A neutral S vacancy in YLaS2 (R-3m, #166) (28-atom cell, from the pure elements) was studied in r2SCAN, where its formation energy equals 4.99 eV.
Within r2SCAN-L, a neutral S vacancy (site 5 of 5) in Pt4S5Te3 (Pm) (24-atom cell, from the pure elements) (remark: doubtful: it includes the strain energy of another functional's geometry) is found to have a formation energy of 1.64 eV.
Within revTPSS, a neutral Te vacancy in CdMg2TeO6 (R3, #146) (40-atom cell, from the pure elements) (remark: doubtful: it includes the strain energy of another functional's geometry) is found to have a formation energy of 12.29 eV.
A neutral In vacancy in In2Cu2PdPtZr2 (P-4m2, #115) (32-atom cell, from the pure elements) was studied in PET-OMat-S (machine-learned potential), where its formation energy equals 1.32 eV.